formula  case  functional  remark  result
initially bare Si(100), with buckled dimers (p(2×2)), after adding 13.5 F per nm²  one impact of a neutral 50 eV Ar atom, incident along the normal, aimed at a point 0.1 Å from the middle of the widest gap between the top atoms, on a line that passes 1.44 Å from F 0.5 Å below the top and 0.89 Å from Si 3.5 Å below the top, slab at 0 K, at the moment of the greatest force on the projectile  r²SCAN molecular dynamics  the slab is thin for this impact; one trajectory, not a mean  instantaneous penetration depth of the projectile from the topmost host atom (negative above it) 2.35 Å
α-cristobalite SiO2(101) with 4.9 single silanols per nm²  one impact of a neutral 50 eV Ar atom, normal impact, in-plane distance from the aim point 0.60 Å for H (height 0.1 Å) and 1.31 Å for O (depth 0.3 Å), sample at 0 K, depths referenced to the topmost host atom, negative outward  r²SCAN molecular dynamics  the slab is thin for this impact; one trajectory, not a mean  projectile depth at 0.8 fs -2.99 Å; projectile depth at 5 fs -2.34 Å; projectile depth at 9.2 fs -1.69 Å; projectile depth at 13.4 fs -1.06 Å; projectile depth at 18.4 fs -0.38 Å; projectile depth at 23.6 fs 0.27 Å